DFT results

Within B3LYP-D4/C-PCM, the third intermediate in the aqueous cleavage of the Si-Ge bond of SiH(GeH3)(OH)-GeH3 (a cluster model of SiGe) by HF2⁻ (3 further explicit waters, etchant at 1 mol/L, associative path; at this point: with the bond broken and a new group on the center) is found to have an interatomic distance r(Si-Ge) for the bond to the departing group of 5.910 Å.
the first transition state in the aqueous oxidation of the Si-Ge bond of SiH(SiH3)2-GeH3 (a cluster model of SiGe) by H2O2 (3 further explicit waters, etchant at 1 mol/L, multistep oxidation; at this point: Si-O forms and 2 H transfers) was studied in B3LYP-D4/C-PCM, where its interatomic distance r(Si-Ge) for the bond to the departing group equals 2.552 Å, its absolute value of the imaginary frequency equals 488 cm^-1, its bond-forming Si–O distance equals 1.971 Å and its attack angle relative to the bond to the leaving group equals 175 deg.